DFT results

r2SCAN gives Nb8TaIr23 (P4/mmm, No. 123) a density of states within about 0.4 eV of the Fermi energy of 0.428 states/eV per atom. r2SCAN predicts that a film, in (10-10) orientation, of Mg5Bi (about 8 Å thick ({11-20} on the underlying hexagonal axes), with Al for the outermost Mg) has a calculated band gap Eg of 0.00 eV.